We ran transition-state theory on RPBE//r²SCAN+rVV10 on the reaction O-H* + ZrCl4 → O-ZrCl3* + HCl (first ligand exchange) on chlorinated α-Al2O3(0001) bearing 5.1 nm⁻² terminal Cl and 5.1 nm⁻² bridging OH (simulation box cross-sectional area: 1.37 nm2) (remark: r2SCAN+rVV10 missed its lab check on barriers) and found that its log10 of the rate of crossing the barrier in s⁻¹ (from the gas at 1 Torr, per free site, 100 °C) is -51.7, its log10 of the rate of crossing the barrier in s⁻¹ (from the gas at 1 Torr, per free site, 200 °C) is -40.7, its log10 of the rate of crossing the barrier in s⁻¹ (from the gas at 1 Torr, per free site, 300 °C) is -33.5 and its log10 of the rate of crossing the barrier in s⁻¹ (from the gas at 1 Torr, per free site, 400 °C) is -28.4.
When the gas-phase dissociative ionization e⁻ + NbCl4(NHMe) → NbCl3(NHMe)⁺ + Cl + 2 e⁻ is calculated with CCSD(T)//ωB97X-D3(BJ) (remark: not checked against measurements; some of this molecule's thresholds have a large triples correction), the thermochemical threshold energy at 0 K is 10.24 eV.
We ran r²SCAN on substitutional nitrogen on the oxygen site complexed with substitutional fluorine on the oxygen site in hexagonal La2O3 [P-3m1, No. 164] (charge -2, at a 6-fold site of O and a 4-fold site of O, C1 symmetry, local vibrational mode: the only one) (remark: its lab check passed, but had no case like this; may lie within the host's longitudinal optical band) and found that its isotope shift of the harmonic wavenumber (¹⁵N in place of ¹⁴N at the defect's N) is -13.1 cm-1.
When GaAlAs2 (P-4m2) with Se on 6.25% of the As sites (1.4×10²¹ cm⁻³) (ordered alloy, periodic array of neutral dopants, at the undoped r2SCAN lattice, no spin-orbit coupling) is calculated with TASK on r²SCAN geometries (remark: the same calculation in HSE06 missed its lab check), the optical effective mass along c (undoped host with as many electrons in rigid bands) is 0.422 m_e and the optical effective mass perpendicular to c (undoped host with as many electrons in rigid bands) is 0.364 m_e.
When Zr(NMe2)4 adsorbed on bare monoclinic HfO2(001) (molecularly adsorbed at 0.95 per nm²) is calculated with r²SCAN+rVV10 (remark: partly dissociated, with a bond stretched by over 18%; the clean slab may have lower forms), the shortest bond from adsorbate N to surface Hf is 2.14 Å, the shortest bond from adsorbate Zr to surface O is 2.19 Å, the largest change in Zr-N bond length on adsorption is 0.398 Å and the largest change in C-N bond length on adsorption is 0.042 Å.
When a single W adatom on Ta(110) with Sb in a quarter of its top layer is calculated with r²SCAN+rVV10 (remark: the added element's arrangement is assumed), the distance to the nearest Ta atom (at the easiest hop's saddle) is 2.35 Å, the height above the clean surface's outermost atom (at the easiest hop's saddle) is 1.27 Å, the Bader charge (at the easiest hop's saddle) is -0.33 e and the magnitude of its Hirshfeld spin moment (at the easiest hop's saddle) is 0.00 μB.
When an O atom (in H2IO3Si; bonded to O and Si) of the adsorbed product of the step O-SiH2I* + O3 → O-SiHI(OOOH)* (earlier: SiH2I2 binds at O-H and loses I as HI) on low-cristobalite SiO2 (101) facet terminated by single silanols at 4.9/nm² (0.61 nm⁻² coverage) is calculated with r²SCAN ΔSCF on r²SCAN+rVV10 geometries (remark: its lab check passed, but had no case like this; the product may have lower forms), the core-level O 1s binding energy (from the vacuum level of the adsorbate-free surface, calibrated to one measured line) is 538.95 eV, the core-level O 1s binding-energy shift (relative to the substrate's own line) is 0.98 eV, the initial-state part of the O 1s shift (relative to the substrate's own line) is 1.51 eV and the final-state (screening) part of the O 1s shift (relative to the substrate's own line) is -0.53 eV.
When an O atom (bonded to 3 In at 2.09 to 2.16 Å) in In-Ga-Zn oxide (amorphous, 3:2:1 metal atomic ratio) (no defects, quench #4) is calculated with r²SCAN with semicore states (remark: such values missed their lab check; a learned potential made the glass), the quadrupole coupling C_Q of ¹⁷O is 3.09 MHz.
When one impact of a neutral 50 eV Ar atom on adsorbate-free Cu(111) (normal impact on a slab at 0 K, aimed 0.1 Å away from the topmost Cu, with a top Cu atom 0.10 Å off the incident axis and another Cu, 2.1 Å deep, 1.36 Å off it) is calculated with RPBE on r²SCAN geometries (remark: not checked against measurements; a longer run might end differently; one trajectory, not a mean; too near zero to tell its sign), the lasting energy change (of the relaxed slab and whatever left it, at rest, over the untouched slab and the free projectile) is -0.11 eV.
We ran transition-state theory with Eckart tunneling on ωB97M-V//ωB97X-D3(BJ) on ligand exchange between IrCl3 and SiH3N(CH3)2 to give Ir(N(CH3)2)Cl2 and SiH3Cl in the gas phase (remark: not checked against measurements; needs a change of spin, so may be far slower; overstated, as the saddle lies below the reactants; strong spin-orbit coupling is left out) and found that its log10 of the reaction probability per collision (100 °C, triplet path, high-pressure limit) is 0.0, its log10 of the reaction probability per collision (200 °C, triplet path, high-pressure limit) is 0.0, its log10 of the reaction probability per collision (300 °C, triplet path, high-pressure limit) is -0.3 and its log10 of the reaction probability per collision (400 °C, triplet path, high-pressure limit) is -1.1.
We ran a mean-field microkinetic model on optB88-vdW//rev-vdW-DF2 (worse than guessing on published processes) on three-step thermal ALD of Rh on the Rh(111) surface with sequential RhH(CO)4, HI and H2 exposures (doses: 10 Pa for 2 s then 100 Pa for 10 s then 100 Pa for 10 s, with 5 s purges) (remark: this model missed its lab check; the model has no sink for the precursor's carbon, so any that stays limits growth; unlimited, CVD-like growth from an endless supply of gas) and found that its net Rh growth per cycle (100 °C) is 24 atoms/nm².
We ran HSE06 ΔSCF on r²SCAN+rVV10 geometries on a surface As atom (bonded to 3 Ga, and to W of the adsorbate; 0.3 Å below the adsorbate-free surface's top heavy atom) beside the adsorbed product of the step WF6 → WF5* + F* on clean (110) surface of GaAs (0.74 nm⁻² coverage) (remark: its lab check passed, but had no case like this; the product may have lower forms; less sure, as electrons probably drifted into a level that the hole pulls down) and found that its core-level As 3d5/2 binding-energy shift (relative to the substrate's own line) is 0.33 eV.
When the band of the antisymmetric Si-N stretch of NH bonded to two Si (one mode per cell) at the reacting site after the step N-H* + Hf(NMe2)4 → N-Hf(NMe2)3* + HNMe2 on β-Si3N4(0001) with 6.0 NH2 and 6.0 NH per nm² (1.5 nm² cell) is calculated with r²SCAN+rVV10 (remark: the product may have lower forms), the mean length of the stretching bonds is 1.708 Å, the Cartesian force constant between the bond's two atoms (along the bond) is 20.6 eV/Å² and the share of the named motion in the band is 54 %.
We ran r²SCAN+rVV10 on a neutral Si atom on Ga's site in clean GaAs(110) under −3.0% biaxial strain (slab model with a 1.27 nm² lateral cell) (remark: this method missed its lab check) and found that its segregation energy from the sixth atomic layer to the top atomic layer (negative if favourable) is -0.75 eV, its segregation energy from the sixth atomic layer to the second atomic layer (negative if favourable) is -0.39 eV, its segregation energy from the sixth atomic layer to the third atomic layer (negative if favourable) is -0.34 eV and its segregation energy from the sixth atomic layer to the fourth atomic layer (negative if favourable) is -0.15 eV.
When an O atom (bonded to 2 Si and Ge of the surface) of reacted O2 (split into O (on Si) and O (on Ge and Si)) on bare Si0.5Ge0.5(100) in the p(2×2) buckled-dimer reconstruction (0.82 nm⁻² coverage) is calculated with r²SCAN ΔSCF on r²SCAN+rVV10 geometries (remark: one random arrangement of the alloy; other products may be lower), the core-level O 1s binding energy (from the vacuum level of the adsorbate-free surface, calibrated to one measured line) is 536.59 eV.
We ran r²SCAN on an O atom (bonded to 4 In; 3.10 Å from the defect) at interstitial H (charge -1; as a hydroxyl; nearest metals In at 2.4 Å, In at 2.6 Å, Zn at 2.7 Å, Zn at 2.7 Å and In at 2.8 Å) in a-In-Zn-O (cation ratio In:Zn = 2:1) (remark: such values missed their lab check; a learned potential made the glass; it may ionize in a larger cell; metals trap two of the electrons, and in HSE06 such forms are almost never as stable as charge +1; the sign means little, as η is near 1) and found that its quadrupole coupling C_Q of ¹⁷O is -2.28 MHz and its field-gradient asymmetry η is 0.92.